Within r2SCAN, TaGe₂ (tantalum digermanide) (P6₂22, hexagonal) is found to have a formation energy of -0.19 eV/atom.
ordered ZrGe₀.₇₅Si₁.₂₅ (Amm2, orthorhombic) was studied in r2SCAN, where its bulk modulus equals 125 GPa.
Within r2SCAN, Hf₂TaO₂N(120) surface (Amm2, orthorhombic) is found to have a surface energy of 2.03 J/m2.
Within the study of doping limits (r²SCAN, against HSE06's band edges), Mg4InGa7Te16 (P-4) is found to have a n-type doping limit below the conduction-band bottom of 0.13 eV, a p-type doping limit above the valence-band top of 0.71 eV and a lower doping limit of 0.13 eV.
CaSn₂Ru(SO₄)₆ (R3, rhombohedral) was studied in r²SCANh, where its volume equals 14.6 Å³/atom.
LaYCu₄ (C2/m, monoclinic) was studied in r2SCAN, where its formation energy equals -0.21 eV/atom.
Within r2SCAN, Ag₃SiO₄ (P4̄3n, cubic) is found to have a volume of 13.1 Å³/atom.
ScNbN₂ (R3̄m, rhombohedral) was studied in PBEsol, where its shear modulus equals 165 GPa and its Young's modulus equals 413 GPa.
ordered KHf₀.₅Zr₁.₅N₃ (Amm2, orthorhombic) was studied in r2SCAN, where its volume equals 15.6 Å³/atom.
Gd8Ta7WO32 (C2) was studied in r2SCAN, where its formation energy equals -3.44 eV/atom.
BaZrSb₂(001) surface (I4̄2d, tetragonal) was studied in r²SCAN+rVV10, where its ionization energy equals 4.07 eV.
Within r2SCAN, Hf3Ge4SbTe (Cmcm) is found to have a shear modulus of 66 GPa and a Young's modulus of 163 GPa.
Within r²SCAN+rVV10, ordered Hg₀.₂₅Zn₀.₇₅S (P4̄3m, cubic) is found to have a volume of 20.8 Å³/atom.
WAl₃(001) surface (C2/m, monoclinic) was studied in r2SCAN, where its surface energy equals 1.51 J/m2.
Within r2SCAN, Sc₂Ti₆WN₉ (R3m, rhombohedral) is found to have a bulk modulus of 278 GPa.
Sr₂MnGeO₆ (Fm3̄m, cubic) was studied in r²SCAN+rVV10, where its net magnetic moment equals 0.00 μB/atom.
Within r2SCAN, Fe₂BeB₂ (P4/mbm, tetragonal) is found to have a volume of 7.8 Å³/atom.
NaAu₅ (P6/mmm, hexagonal) was studied in r2SCAN, where its net magnetic moment equals 0.00 μB/atom.
The (110) surface of MgZn3O4 (P-43m) was studied in r2SCAN, where its surface energy equals 1.25 J/m2.
Sr5Cu12SnSi6Se24 (C2) was studied in r²SCANh, where its net magnetic moment equals 0.00 μB/atom.
Within r2SCAN, ScNiB₃(0001) surface (P3m1, trigonal) is found to have an adsorption energy of whole H2O in r2SCAN of -0.46 eV.
Within HSE06, CsCuZrSe₃ (Cmcm, orthorhombic) is found to have a computed least direct gap of 1.01 eV and a computed band gap with spin-orbit coupling of 0.95 eV.
Within r2SCAN, CdZn2F6 (Pbcn) is found to have a density of 5.44 g/cm³, an energy above competing phases of 12 meV/atom and a cohesive energy of 3.58 eV/atom.
Within r2SCAN, Ta₄P (I422, tetragonal) is found to have a volume of 17.4 Å³/atom.
Within r2SCAN, Cs₂Cd₃S₄ (C222, orthorhombic) is found to have a computed least direct gap of 2.44 eV.
Within HSE06, KCuPtS₃ (C2/m, monoclinic) is found to have a computed band gap of 1.75 eV.
Within r²SCAN+U, PdIn₁₁W₁₂O₄₈ (Cm, monoclinic) is found to have a volume of 12.1 Å³/atom.
The Hᵢ defect in antiperovskite Sr₃SbN (Pm3̄m, cubic) was studied in a hydrogen-like model (on r²SCAN+rVV10's band mass) (remark: a hydrogen-like estimate), where its defect's donor level, below the conduction-band bottom equals 0.01 eV and its defect's deepest level, from the nearer band edge equals 0.01 eV.
MgTiNb₇Ge₄C₆ (Pm, monoclinic) (temperature: 900, phases: crystal) was studied in r2SCAN, where its volume of the crystal at 900 K, by ab initio dynamics equals 14.92 Å³ per atom.
Within r²SCAN+rVV10, ordered GaSe₀.₇₅S₀.₂₅ (P6₃mc, hexagonal) is found to have a formation energy of -0.69 eV/atom.
Within PBEsol, Hf2Nb2C3As (P63/mmc) is found to have a formation energy of -0.85 eV/atom.
Within r2SCAN, ordered Ba₀.₅Sr₀.₅O(101̄4) surface (R3̄m, rhombohedral) is found to have an ionization energy of 3.50 eV.